formula & system & functional & remark & result \\
\hline
Mg-doped (11-22)[1-100] symmetric tilt GB in hcp Ru & replacing Ru at the most open boundary site, coverage of one solute atom per 0.95 nm² & r2SCAN meta-GGA & this method missed its lab check & dopant or impurity segregation energy, bulk Ru substitutional site as zero (negative if trapped) -0.48 eV \\
isolated Ir atom adsorbed at the B-type ledge of Os(0001) (triangular microfacet geometry) & - & transition-state theory on RPBE with r2SCAN+rVV10's prefactor & the same calculation in r2SCAN+rVV10 missed its lab check on barriers & per-path rate constant for hopping along the foot of the step at 25 °C 0.048 s⁻¹; per-path rate constant for hopping along the foot of the step at 100 °C 21 s⁻¹; per-path rate constant for hopping along the foot of the step at 250 °C 22000 s⁻¹; per-path rate constant for hopping along the foot of the step at 400 °C 1e+06 s⁻¹ \\